amorphous In-Ga-Zn oxide (In:Ga:Zn = 2:1:3), O atom (bonded to 3 In and 1 Ga; 2.75 Å from the defect) at interstitial H (charge -1; as a hydroxyl; nearest metals Ga at 2.3 Å, In at 2.7 Å, Zn at 2.7 Å, In at 2.9 Å and In at 3.0 Å) / r2SCAN meta-GGA (remark: such values missed their lab check; a learned potential made the glass; the structure isn't a minimum in HSE06; it may ionize in a larger cell; metals trap two of the electrons, and in HSE06 such forms are almost never as stable as charge +1) / nuclear quadrupole coupling constant C_Q of ¹⁷O: 1.68 MHz / EFG tensor asymmetry: 0.89
initially clean W(110) with 7.1 Cl atoms added per nm², recoil ejection of W from the surface, kick along the outward normal to the W atom, which has 10 W-W and 2 W-Cl bonds to the surface and lies 1.93 Å below the highest atom, 0.85 nm² cell at 0 K, one trajectory after a recoil of 13.18 eV, the departing fragment being the kicked atoms with any ligands that hung on them, less any that have broken away / r2SCAN molecular dynamics / kinetic energy of the departing fragment along the surface normal at t = 157.51 fs: 1.48 eV / kinetic energy of the departing fragment along the surface normal at t = 202.17 fs: 1.03 eV / kinetic energy of the departing fragment along the surface normal at t = 260.22 fs: 0.43 eV / kinetic energy of the departing fragment along the surface normal at t = 367.31 fs: 0.12 eV
amorphous Ga-Zn oxide (Ga:Zn = 5:1), O atom (neighbours Ga at 1.82 Å (which has 4 O), Zn at 1.91 Å (4 O), Ga at 1.92 Å (5 O)), defect-free, quenched sample 4 / r2SCAN meta-GGA (remark: not checked against measurements; a learned potential made the glass) / O 1s binding energy shift without final-state effects, relative to the O average in the defect-free film: -0.43 eV
H loss from adsorbed N2H4 to give NH2NH* and H* on Ir(111) after preadsorption of 1.9 C5H5 per nm², surface cell area 1.61 nm² / rev-vdW-DF2 (remark: this method missed its lab check on clean surfaces' barriers; the layer has a lower arrangement that the search missed; the clean surface's cell may differ in width) / ΔΔE_TS (covered − clean, each vs. gas phase): 0.44 eV
amorphous mixed oxide of indium, gallium and zinc in the atomic proportions 2:3:1, O atom (bonded to 1 In and 2 Ga; 3.83 Å from the defect) at an O vacancy holding one H (charge +1; as H on metal; the missing O was bonded to 2 In and 2 Ga; nearest metals Ga at 1.9 Å, Ga at 2.2 Å, In at 2.4 Å, In at 2.4 Å and Zn at 3.5 Å) / r2SCAN meta-GGA (remark: such values missed their lab check; a learned potential made the glass) / nuclear quadrupole coupling constant C_Q of ¹⁷O: 5.87 MHz / EFG tensor asymmetry: 0.45
silicon carbide (F-43m, no. 216), Ni_Si substitutional defect at a 90° Shockley partial with C core, Burgers vector 1/6⟨112⟩, line along ⟨110⟩, glide plane (111), core structure: glide set, with the double-period reconstruction, one defect per 12.3 Å of line / r2SCAN meta-GGA (remark: this method missed its lab check in Si) / dislocation binding energy for a Fermi level 0.52 eV above the valence band maximum, positive if attractive: 1.40 eV / dislocation binding energy for a Fermi level 1.72 eV above the valence band maximum, positive if attractive: 1.26 eV
dimolybdenum carbide (Pbcn, no. 60), ζ-Fe2N type, a < c < b, (100)[001] shear, other stresses relaxed / r2SCAN meta-GGA / min. optical phonon freq. (Γ point, 15.8% shear strain, imaginary if < 0): 2.39 THz
HZO (Pc, no. 7), N substitutional on O neighboring an Y substitutional on Zr, polar orthorhombic phase, Hf and Zr in alternate (001) planes, charge +1, spin 1/2, on the O site with 2 Hf and 1 Zr at a mean 2.11 Å, about C1 symmetry, nucleus: Zr with 7 O at 1.99 to 2.26 Å, 2.99 Å from the atom with the most spin / HSE06 hybrid DFT / e²qQ/h (⁹¹Zr): -34.9 MHz / asymmetry parameter of the electric-field-gradient (EFG) tensor: 0.70 / local spin population from Voronoi analysis: 0.003 electrons / PAW-sphere s spin population of the atom: 0.001 electrons / site-projected net spin of p character (PAW sphere): 0.001 electrons / integrated d spin density inside the atomic PAW sphere: 0.001 electrons
product-side complex in the gas-phase protolytic ligand exchange RuF5 + HI → RuF4I + HF, quartet state / PW6B95-D3(BJ)//ωB97X-D3(BJ) (remark: not checked against measurements) / H_rel (298 K, separated reactants as zero): -143.9 kJ mol⁻¹
amorphous mixed oxide of indium, gallium and zinc in the atomic proportions 2:1:1, In atom (bonded to 5 O; 3.57 Å from the defect) at an O vacancy with one H 2.6 Å away (charge -1; as H on metal; the missing O was bonded to 1 In, 1 Ga and 2 Zn; the metals nearest to the vacant site are Ga at 1.6 Å, In at 1.7 Å, Zn at 2.2 Å, Zn at 2.3 Å and Zn at 3.6 Å) / r2SCAN meta-GGA (remark: not checked against measurements; a learned potential made the glass; metals trap two of the electrons, and in HSE06 such forms are almost never as stable as charge +1; without the cell's charged background, about 0.2 eV higher per unit of positive charge; with the core hole its sign may differ) / In 1s binding energy shift without final-state effects, relative to the In average in the defect-free film: 0.27 eV / In 1s BE shift (initial state only, same atom, defective minus pristine): 0.40 eV
AlInP2 (P-4m2, no. 115), Rh substitutional on In / HSE06 hybrid DFT (remark: less sure for a partly filled d or f shell) / ε(0/1+) − E_v: 0.56 eV / E_c − ε(0/1+): 1.71 eV / ε(1−/0) − E_v: 1.18 eV / E_c − ε(1−/0): 1.09 eV / ε(2−/1−) − E_v: 1.82 eV / E_c − ε(2−/1−): 0.45 eV
cadmium selenide (P63mc, no. 186), Ag_Cd at the (0001) I2 stacking fault, charge q = -1, vs. the same site in the bulk on the polar fault's lower-energy side / HSE06 on r2SCAN geometries (VASP) (remark: not checked against measurements; uncertain by about 0.01 eV from the potential step across the fault) / site energy ΔE in a cubic stacking environment, 0.4 Å from the centre of the planar defect towards the cation-terminated face: 0.013 eV / site energy at 3.1 Å from the fault center toward the anion face (cubic stacking): 0.046 eV / site energy at 4.0 Å from the fault center toward the cation face (hexagonal stacking): -0.003 eV